Q: What does r2SCAN give for intermetallic Cu15AuAl4 (P4/mmm)?
A: The interband imaginary permittivity ε″ at 3 eV is 10 and the interband imaginary permittivity ε″ at 5 eV is 6.3.

Q: What does r²SCAN+U give for AgCu3F6 (silver copper fluoride) (C2/m)?
A: The formation energy relative to the convex hull is 90 meV per atom and the D_calc is 5.52 g cm⁻³.

Task: estimate the r²SCAN+rVV10 result for C6H6AgLiN4 (P21/c).
Answer: elastic constant C46 2.1 GPa

Q: What does r2SCAN give for DyNi10Si2 (dysprosium nickel silicide) (P4/nmm)?
A: The silicon electric field gradient (Vzz) is -3.10 ×10²¹ V/m² and the (Vxx − Vyy)/Vzz at the Si site is 0.50.

Q: What does r²SCAN+rVV10 give for InSn(BF4)F2 (C2)?
A: The boron electric field gradient (Vzz) is -0.30 ×10²¹ V/m², the (Vxx − Vyy)/Vzz at the B site is 0.75, the B NQCC (absolute value) is 0.298 MHz and the highest NQR transition frequency for B is 0.162 MHz.

Task: estimate the r²SCAN+rVV10 result for Sb3AsTe3 (R-3m).
Answer: NN Sb–As separation 2.77 angstrom and NN Sb–Te separation 2.98 angstrom

Q: What does r2SCAN give for PuPdP (plutonium palladium phosphide) (P63/mmc)?
A: The average volume per atom is 19.6 Å3/atom.

Task: estimate the r2SCAN result for intermetallic MgIr2Sn (P4/mmm).
Answer: ωp 4.27 eV, square root of the mean-square Fermi velocity 4.67 ×10⁵ m/s, λ × ρ0 17.8 ×10⁻¹⁶ Ω m², smallest intraband plasma frequency 3.81 eV, largest intraband plasma frequency 4.49 eV and product of bulk resistivity and mean free path (ρ0λ) along the optimal axis 14.5 ×10⁻¹⁶ Ω m²

Task: estimate the r2SCAN result for intermetallic Ag9GaAl2 (P4/mmm).
Answer: mean atoms-in-molecules (AIM) charge on Ag -0.25 e, mean atoms-in-molecules (AIM) charge on Ga 0.25 e and mean atoms-in-molecules (AIM) charge on Al 1.02 e

Task: estimate the r²SCAN shifted to the HSE06 gap result for RbCuGaF6 (rubidium copper gallium fluoride) (C2).
Answer: threshold energy for direct absorption of 1 per micrometer 4.77 eV, calculated offset of the absorption onset above the band gap 0.04 eV, threshold energy for direct absorption of 10 per micrometer 7.54 eV, direct absorption coefficient at 589 nm 0.00 per μm and η_max of an ideal 0.5 μm thick solar cell (direct transitions only) 0.0 %

Q: What does r2SCAN give for the 99Ru Mössbauer spectrum of WFeRu2 (P4/mmm)?
A: The chemical isomer shift of Ru relative to ruthenium metal is 0.01 mm/s, the Ru Mössbauer quadrupole coupling constant e²qQ is 0.41 mm/s, the ruthenium electric field gradient (Vzz) is 5.26 ×10²¹ V/m² and the (Vxx − Vyy)/Vzz at the Ru site is 0.42.

Task: estimate the r2SCAN result for melilite-type Sm2Be2GeO7.
Answer: mean atoms-in-molecules (AIM) charge on Sm 2.25 e, mean atoms-in-molecules (AIM) charge on Be 1.75 e, mean atoms-in-molecules (AIM) charge on Ge 2.48 e and mean atoms-in-molecules (AIM) charge on O -1.50 e